First-principles data

Calculations on MgCdZn2Se2S2 [Cm] with DFT (r2SCAN) (remark: doubtful: it includes the strain energy of another functional's geometry) yield a ΔH<sub>mix</sub> relative to MgCdZn<sub>2</sub>S<sub>4</sub> (R3m) and MgCdZn<sub>2</sub>Se<sub>4</sub> (R3m) of 5.756 meV per atom. With DFT (r2SCAN), we obtain for L10 FeNi [P4/mmm] a bulk modulus B<sub>0</sub> of 194 GPa. With DFT (r2SCAN), we obtain for the (11-20) surface of rhombohedral CoPtNiAl intermetallic [R3m] (6.7 Å film) a DOS near E<sub>F</sub> (about ±0.2 eV) of 0.735 states/eV per atom, a degree of spin polarisation around E<sub>F</sub> of -38.60 % and a largest single-site spin moment (m<sub>max</sub>) of 1.878 μB. Calculations on Al substituting for B in CrB-type NbB [Cmcm] (1 in 14) with hybrid DFT (HSE06) yield a DOS near E<sub>F</sub> (about ±0.4 eV) of 0.201 states/eV per atom. With DFT (r2SCAN), we obtain for the neutral Al vacancy (site 2 of 4) in orthorhombic Ti<sub>2</sub>TaAl<sub>9</sub> intermetallic [Fmmm] (36-atom cell) a DOS near E<sub>F</sub> (about ±0.4 eV) of 0.421 states/eV per atom. Calculations on the neutral Y vacancy (site 2 of 3) in triclinic Y<sub>5</sub>TeSe<sub>5</sub> [P-1] (33-atom cell) with r2SCAN+SOC yield a DOS near E<sub>F</sub> (about ±0.4 eV) of 0.300 states/eV per atom. Calculations on monoclinic cesium sodium copper phosphide CsNaCuP [P2<sub>1</sub>/m] with MACE-MPA-0 (machine-learned potential) yield a formation energy of -0.32 eV per atom. Calculations on alpha-ZrNCl [Pmmn] with r2SCAN+rVV10 (remark: doubtful) yield a directional harmonic mean hole mass ⟨1/m<sub>h</sub>*⟩⁻¹ of 0.712 m_0. Calculations on the (10-10) surface of hexagonal cesium auride oxide [P6<sub>3</sub>/mmc] (20.1 Å film) with DFT (r2SCAN) yield an ionization energy of 2.91 eV. With DFT-PBEsol, we obtain for the (311) surface of silicon-I (9.8 Å film, hydrogen-capped) an EA of 3.77 eV. With AM05, we obtain for the neutral Si vacancy (next to 3 C) in rhombohedral ordered Si<sub>3.5</sub>Ge<sub>1.5</sub>C<sub>2</sub> [R3] (42-atom cell, from the pure elements) (remark: doubtful: it includes the strain energy of another functional's geometry) an energy of formation of 2.56 eV. Calculations on a substitutional Y impurity in bcc chromium metal (1 in 32) with PET-OMat-S (machine-learned potential) yield a substitution energy E<sub>sub</sub> of 3.65 eV. Calculations on orthorhombic ScGeSe<sub>3</sub> [Cmc2<sub>1</sub>] with rVV10 yield a formation energy of -0.90 eV per atom. Calculations on the neutral O vacancy (site 1 of 4) in monoclinic HCuTlSO<sub>5</sub> [P2<sub>1</sub>/m] (36-atom cell) with hybrid DFT (HSE06) yield a cell spin magnetic moment of 2 μB and a largest single-site spin moment (m<sub>max</sub>) of 0.782 μB. With r2SCAN+rVV10, we obtain for monoclinic Al<sub>4</sub>Si<sub>4</sub>TeSe<sub>3</sub> [Pm] an average volume per atom of 24.4 Å³/atom. Calculations on tetragonal Pt<sub>4</sub>Cu<sub>5</sub> intermetallic [I4/mmm] with MACE-MPA-0 (machine-learned potential) yield a G<sub>Hill</sub> of 52.96 GPa, a modulus of elasticity (Hill average) of 144.3 GPa, an elastic stiffness constant C<sub>11</sub> of 263.4 GPa, an elastic stiffness constant C<sub>12</sub> of 119.0 GPa, an elastic stiffness constant C<sub>13</sub> of 153.0 GPa and an elastic stiffness constant C<sub>33</sub> of 201.0 GPa. Calculations on the (010) surface of sigma-Ni2P2O7 [P21/c] (14.7 Å film) with BEEF-vdW (remark: not the ground state) yield a largest single-site spin moment (m<sub>max</sub>) of 1.655 μB. Calculations on a neutral Ba self-interstitial in trigonal BaSrPd<sub>2</sub>Ga<sub>2</sub> intermetallic [P-3m1] (24-atom cell, from the pure elements) with r2SCAN+SOC (remark: doubtful: it includes the strain energy of another functional's geometry) yield an energy of formation of 1.93 eV. Calculations on the neutral In vacancy (4-fold site) in trigonal In<sub>3</sub>Au<sub>3</sub>PdSn<sub>2</sub> intermetallic [P3m1] (36-atom cell) with DFT (r2SCAN) yield an average outward breathing displacement of the defect's nearest neighbours of 0.051 angstrom. Calculations on the (11-20) surface of hexagonal tantalum molybdenum nitride Ta<sub>2</sub>MoN<sub>3</sub> [P-6m2] (7.3 Å film) with PET-OMat-S (machine-learned potential) yield an E<sub>surf</sub> of 2.19 J/m2. Calculations on the (001) surface of orthorhombic strontium silver aluminum selenide SrAg<sub>2</sub>AlSe<sub>4</sub> [I222] (3.9 Å film) with DFT-PBEsol yield a theoretical electronic band gap of 0.00 eV. Calculations on the (11-20) surface of rhombohedral MnFe<sub>3</sub>Ni intermetallic [R3m] (7.3 Å film) with DFT (r2SCAN) yield a DOS near E<sub>F</sub> (about ±0.2 eV) of 0.724 states/eV per atom, a degree of spin polarisation around E<sub>F</sub> of -49.79 % and a largest single-site spin moment (m<sub>max</sub>) of 3.821 μB. Calculations on the neutral Cu vacancy (next to 6 Al and 4 Cu) in monoclinic CoCu<sub>5</sub>Al<sub>4</sub> intermetallic [C2/m] (30-atom cell) with BEEF-vdW yield a DOS near E<sub>F</sub> (about ±0.4 eV) of 0.526 states/eV per atom, a degree of spin polarisation around E<sub>F</sub> of -28.96 %, a cell spin magnetic moment of 3.274 μB and a largest single-site spin moment (m<sub>max</sub>) of 1.085 μB. Calculations on the neutral C vacancy (site 4 of 7) in monoclinic Sn<sub>2</sub>Si<sub>6</sub>C<sub>7</sub>Ge [Cm] (32-atom cell, from the pure elements) with r2SCAN+SOC (remark: doubtful: it includes the strain energy of another functional's geometry) yield an energy of formation of 1.11 eV.